Computed values

Crystal; Symmetry; System; Functional; Remark; Result
H-Ge(110) surface with each top Ge atom singly terminated; -; etch step (*Ge)(*GeH)2GeF + HCl(g) → (*GeH)2GeClF + *GeH (HCl breaking the Ge-Ge back bond), 1.36 nm² slab model; HSE06-D3(BJ)//r2SCAN+rVV10 with a ωB97M-V cluster correction; r2SCAN+rVV10 missed its lab check on barriers; "activation barrier (from the adsorbed state) 2.08 eV; transition-state energy (relative to the separated reactants) 1.77 eV; reverse barrier 2.00 eV"
substitutional phosphorus on an tantalum site in a-Ni50Ta50; -; site-averaged; PBEsol on r2SCAN geometries; "the same calculation in r2SCAN missed its lab check; a learned potential made the glass; only 1 site gave a value; sites were chosen for an easy hop of the host's atom"; activation energy of the vacancy hop relative to Ta's own (barrier difference less binding) 0.73 eV
dissociation of SiH3CH3* into CH3* and SiH3* on the Si-terminated Mo3Si(110) slab precovered by N(CH3)2 at 3.7 per nm²; -; lateral cell area: 1.35 nm²; rev-vdW-DF2; "not checked against measurements; the layer rearranges into a higher form than its reference, and a lower one may exist; the search may have missed a lower arrangement of the layer"; reaction energy (each species adsorbed separately) 0.74 eV
Y/Al co-doped BaTiO3 perovskite (1 Y replacing Ba and 1 Al replacing Ti per 8 f.u.); -; Cm (No. 8), single SQS cell at zero stress, a ≤ b ≤ c in the pseudocubic setting; PBEsol on r2SCAN+rVV10 geometries; this method missed its lab check; "optical permittivity along a 6.00; optical permittivity along b 6.00; optical permittivity along c 5.67"
wurtzite ZnO; -; copper–vacancy complex (CuZn–VO), spin-polarized, total moment 0 μB at charge state +1 and 1 μB at charge state 0; DD-r2SCAN; "a lower electronic state was found; one charge is never the lowest (negative U); such values missed their lab check"; vertical photoionization energy (electron release from charge 0) 3.34 eV
amorphous indium gallium oxide with an atomic In:Ga ratio of 1:2; -; "O atom (neighbours Ga at 1.91 Å (which has 4 O), Ga at 1.92 Å (4 O), In at 2.26 Å (5 O); 1.64 Å from the defect) at an O vacancy (charge +2; the missing O was bonded to 3 Ga; nearest metals Ga at 1.9 Å, Ga at 2.1 Å, Ga at 2.4 Å, Ga at 3.1 Å and In at 3.3 Å)"; LAK on r2SCAN geometries; "such values missed their lab check; a learned potential made the glass; the sign means little, as η is near 1"; "quadrupole coupling C_Q of ¹⁷O 4.35 MHz; field-gradient asymmetry η 0.99"
amorphous gallium zinc oxide with an atomic Ga:Zn ratio of 2:1; -; "Ga atom (bonded to 4 O; 3.24 Å from the defect) at interstitial H (charge -1; as H on metal; nearest metals Zn at 1.6 Å, Zn at 1.7 Å, Zn at 2.8 Å, Ga at 3.0 Å and Zn at 3.1 Å)"; r²SCAN; "not checked against measurements; a learned potential made the glass; usually not the lowest form at this charge; without the cell's charged background, about 0.2 eV higher per unit of positive charge; with the core hole its sign may differ"; "initial-state Ga 1s binding-energy shift (relative to its element's mean in the defect-free film) 0.24 eV; initial-state Ga 1s binding-energy shift (relative to the same atom without the defect) -0.09 eV"
Co; P63/mmc; interstitial F, ferromagnetic, most stable site, F next to 6 Co, F taken from F2 gas; RPBE; not checked against measurements; "solution energy (without zero-point energy) 1.64 eV; solution energy (with zero-point energy) 1.67 eV"
amorphous SiO2 between Ru(0001) electrodes with 1.1 more O per nm²; -; "Si atom (bonded to 3 O at 1.63 to 1.68 Å and 1 N at 1.65 Å; bonded to the added N; 4.6 Å into the amorphous SiO2 from the electrode's outer plane) at N on O's site (4.4 Å into the amorphous SiO2 from the electrode's outer plane) in a stack"; LAK ΔSCF on r2SCAN geometries; "atoms' shifts narrowly missed their lab check; one small model of the interface; the frozen core made Si's shifts 12% too large in test molecules"; core-level Si 2p binding-energy shift (relative to the same atom without the defect) -2.65 eV
regular-density glassy SiO2 (structure created by bond switching); -; reaction Si-O + HCl → Si-Cl + H-O of one molecule with one Si-O bond, site selected as typical, Si–O distance 1.62 Å, first shell of 4 O for the attacked Si and 2 Si for the leaving O, Si–O–Si = 127°; r2SCAN+rVV10; "not checked against measurements; the glass is a bond-switching model"; energy of the molecule beside the bond before it reacts (relative to the free gas and the empty glass) -0.33 eV
2H-AlN; -; carbon–vacancy complex (CN–VAl), total magnetic moment 0 μB for q = 0 and 1 μB for q = -1, metastable configuration at q = 0; r²SCAN; "one charge is never the lowest (negative U); the same atoms are lower as another defect; a lower electronic state was found; this method missed its lab check"; "transition level above valence band (0/-1) 0.51 eV; transition level below conduction band (0/-1) 4.40 eV"
In2O3 in the amorphous phase; -; O atom (bonded to 4 In at 2.12 to 2.37 Å), no defects, quench #7; HSE06 on r2SCAN geometries; "such values missed their lab check; a learned potential made the glass"; quadrupole coupling C_Q of ¹⁷O -2.01 MHz
CH3OH* dissociation to CH2OH* and H* on the Ir(111) surface at a Cp precoverage of 1.9 nm⁻²; -; lateral cell area: 1.61 nm²; harmonic transition-state theory on rev-vdW-DF2; "this method missed its lab check on clean surfaces' barriers; the layer has a lower arrangement that the search missed"; "log10 of the forward rate constant in s⁻¹ (200 °C) 4.9; log10 of the forward rate constant in s⁻¹ (300 °C) 6.1; log10 of the forward rate constant in s⁻¹ (400 °C) 6.9; log10 of the backward rate constant in s⁻¹ (300 °C, per site at unit coverages) 5.2"
GeSe2 glass; -; one NH3 molecule, at one cell's bottleneck, in a ring of 10 Ge and 10 Se atoms, centred 2.37 Å from the nearest atom of the undisturbed glass, closest contact N to Se 2.65 Å; PBE0-D3(BJ) on r2SCAN+rVV10 geometries; "not checked against measurements; a learned potential made the glass; the top is approximate, as no saddle converged"; "barrier to permeation (highest point of the easiest path through the glass, relative to the free gas) -0.02 eV; barrier to diffusion (highest point of the easiest path through the glass, relative to the lowest site) 0.55 eV"
BaZrO3 perovskite with 1 Zn on Zr sites and 1 oxygen vacancy per 8 f.u.; -; minimum-energy configuration among those sampled, fully optimized, Cm symmetry, a ≤ b ≤ c in pseudocubic notation; LDA; the same calculation in PBEsol on the r2SCAN+rVV10 structure missed its lab check; "optical permittivity along a 4.87; optical permittivity along b 4.87; optical permittivity along c 4.81"
amorphous Al2O3 with 7.2 F per nm²; -; "surface Al atom (bonded to F and 4 O, and to Cl of the adsorbate; 1.9 Å below the adsorbate-free surface's top heavy atom) beside intact adsorbed Cl2, coverage 0.90 per nm²"; PBEsol ΔSCF on r2SCAN+rVV10 geometries; "its lab check passed, but had no case like this; one small patch, and a learned potential made the glass; the surface is metastable, as it has a lower form; its calibration, in a metal, may not carry over"; core-level Al 2p3/2 binding energy (from the vacuum level of the adsorbate-free surface, calibrated to one measured line) 81.59 eV
Hf/h-BN free-standing monolayer with a pentagon-heptagon grain boundary, tilt angle 21.8°, homoelemental N-N bonds (one Hf atom); -; -; rev-vdW-DF2 on r2SCAN+rVV10 geometries; the same calculation in r2SCAN+rVV10 missed its lab check; "binding energy (at its deepest site, against the free atom, positive if bound) 4.69 eV; energy relative to an adatom on the pristine sheet (at its deepest site) -3.92 eV"
zircon-type HfSiO4; -; silicon–titanium complex (SiHf–TiHf), charge -1, spin 1/2, about Cs symmetry, nucleus: O with 1 Si at 1.63 Å, 1 Ti at 2.11 Å and 1 Hf at 2.23 Å, 2.11 Å from the atom with the most spin, mean of 2 alike; HSE; -; "isotropic ¹⁷O hyperfine coupling a 4.12 MHz; axial ¹⁷O hyperfine coupling b (A∥ = a + 2b) -0.40 MHz; quadrupole coupling eQVzz/h of ¹⁷O -3.19 MHz; field-gradient asymmetry η 0.80; net spin on the atom (in its Voronoi cell) 0.000 electrons; net s spin on the atom (in its PAW sphere) -0.001 electrons"
ordered Ga0.125Al0.875N; Cm; rhenium-for-gallium substitution (ReGa), ordered alloy; r²SCAN; -; "distance from the Re atom to its nearest neighbour, N (charge -2) 1.88 Å; displacement of the Re atom from the lattice site (charge -2) 0.61 Å"
ZrO2 (bulk); P21/c; etch reaction ZrO2(s) + 4 iPrOH(g) → Zr(OiPr)4(g) + 2 H2O(g); ωB97M-V//r2SCAN+rVV10; "only r2SCAN+rVV10 has a lab check's verdict; the last uptake includes an O atom's return to its site"; overall reaction energy per atom removed 1.75 eV
amorphous In-Ga-Zn-O (In:Ga:Zn = 3:2:1); -; "O atom (bonded to 2 In and 2 Ga; 3.70 Å from the defect) at interstitial H (charge -1; as H on metal; nearest metals In at 1.8 Å, In at 1.9 Å, Zn at 3.0 Å, In at 3.2 Å and Ga at 3.2 Å)"; HSE06 on r2SCAN geometries; "such values missed their lab check; a learned potential made the glass; usually not the lowest form at this charge; includes a lasting rearrangement of the glass; the sign means little, as η is near 1"; quadrupole coupling C_Q of ¹⁷O 2.66 MHz
Pca2₁ Hf0.5Zr0.5O2 with 3.12% Ba on cation sites, compensated by vacancies on 1.56% of O sites; -; (001) film, -3% biaxial strain, Zr16Hf15BaO63 SQS cell, homogeneous polarization switching via Pbcm with O crossing the cation planes; r²SCAN; not checked against measurements; "switching barrier 113.1 meV per formula unit; energy of the reversed state relative to the start, with the dopants left in place 0.6 meV per formula unit; spontaneous polarization (half the charge switched along c) 62.3 μC/cm²"
hydrogen interstitial defect in amorphous In-Ga-Sn oxide of metal composition In:Ga:Sn = 4:1:1; -; simulation cell of 155 atoms, sample ID 6; r²SCAN; "a learned potential made the glass; not checked against measurements"; "mean energy over all O sites, relative to the most stable form found (charge +1) 1.04 eV; standard deviation of the energy over all O sites (charge +1) 0.48 eV"
H elimination from adsorbed Ru(dmbd)(CO)3, Ru(dmbd)(CO)3* → Ru(CH3C(CH2)C(CH2)CH2)(CO)3* + H*, on Ru(10-15) at a CO precoverage of 5.9 nm⁻²; -; 1.69 nm² cell, dmbd: 2,3-dimethylbutadiene; harmonic transition-state theory on RPBE//rev-vdW-DF2; may be too fast, as any rise to the separated fragments isn't counted; "log10 of the forward rate constant in s⁻¹ (200 °C) 8.9; log10 of the forward rate constant in s⁻¹ (300 °C) 9.5; log10 of the forward rate constant in s⁻¹ (400 °C) 9.9"
adsorbate-free Pt(111); -; adsorbed product of the step Ni(CO)4 → Ni(CO)3* + CO*, surface concentration Γ = 0.94 nm⁻²; r2SCAN on r2SCAN+rVV10 geometries; "the program warned about the relaxation's electronic state; the product may have lower forms"; work function with the adsorbate 5.92 eV
amorphous gallium zinc oxide with an atomic Ga:Zn ratio of 5:1; -; "O atom (bonded to 3 Ga; 3.56 Å from the defect) at an O vacancy (charge 0; the missing O was bonded to 3 Ga; nearest metals Ga at 1.3 Å, Ga at 1.4 Å, Ga at 3.0 Å, Ga at 3.2 Å and Ga at 3.5 Å)"; r²SCAN; "such values missed their lab check; a learned potential made the glass; includes a lasting rearrangement of the glass"; "quadrupole coupling C_Q of ¹⁷O 4.96 MHz; field-gradient asymmetry η 0.86"
adsorbate-free Mo(110); -; "surface Mo atom (bonded to 10 Mo, and to Cl of the adsorbate; level with the adsorbate-free surface's top heavy atom; one of 4 alike) beside reacted AlMeCl2 (split into CH3Al (on Mo) and 2 × Cl (on Mo)), surface concentration Γ = 0.89 nm⁻²"; PBEsol ΔSCF on r2SCAN+rVV10 geometries; "its lab check passed, but had no case like this; other products may be lower"; "core-level Mo 3d5/2 binding energy (from the Fermi level, calibrated to one measured line) 227.73 eV; core-level Mo 3d5/2 binding-energy shift (relative to the substrate's own line) -0.17 eV"
amorphous In-Ga-Zn-O (In:Ga:Zn = 1:1:4); -; "O atom (bonded to 1 Ga and 3 Zn; 3.28 Å from the defect) at an O vacancy (charge 0; the missing O was bonded to 3 Zn; nearest metals Zn at 1.6 Å, Zn at 1.7 Å, Zn at 2.1 Å, Zn at 3.0 Å and Zn at 3.0 Å)"; HSE06 on r2SCAN geometries; "such values missed their lab check; a learned potential made the glass"; quadrupole coupling C_Q of ¹⁷O 3.76 MHz
Ni3Si; Pm-3m; zirconium diffusing by the vacancy mechanism, substituting for Ni, as a complex with a vacant Ni site; r²SCAN; "not checked against measurements; activation energies built on it missed their lab check"; "migration barrier (in all three dimensions) 1.41 eV; top of the highest hop in which the guest moves (above the lowest guest-vacancy pair) 1.41 eV"
BN; F-43m; Pt on B's site; DD-RSH-CAM; -; lowest stable charge -3 e
adsorbate-free W(110); -; "F atom (bonded to W; F-W 1.84 Å; one of 2 alike) of intact adsorbed WF6, surface concentration Γ = 0.88 nm⁻²"; r2SCAN ΔSCF on r2SCAN+rVV10 geometries; "its lab check passed, but had no case like this; at best metastable, as a reacted form is lower"; core-level F 1s binding energy (from the Fermi level, calibrated to one measured line) 684.71 eV
Hf2Si2O5N2 glass; -; reaction Si-O + HBr → Si-Br + H-O of one molecule with one Si-O bond, at one Si–O–Si linkage of 176°, 1.61 Å breaking bond selected for a low-energy saddle point, target Si bonded to 3 O and 1 N, leaving O to 2 Si; transition-state theory on r2SCAN+rVV10; "not checked against measurements; a learned potential made the glass; other bonds change too; includes the molecule's move from another atom, where it may react more easily; the attacked bond doesn't fully break; no tunnelling or back reaction"; "log10 of the prefactor in s⁻¹ (including the zero-point term, 25 °C) 13.6; log10 of the prefactor in s⁻¹ (including the zero-point term, 400 °C) 13.1; log10 of the prefactor in s⁻¹ (including the zero-point term, 900 °C) 12.9"